DFT results

- Al₁₂Co₂Ni (space group C2/m): PBEsol density 3.726 g/cm³, mean distance to the nearest neighbour 2.459 Å, lattice constant a 7.570 Å, lattice constant b 11.02 Å, lattice constant c 5.345 Å, β of the conventional cell 90.56 °
- Ta₅W₄Mo (space group P4/mmm): HSE06 calculated band gap 0.0 eV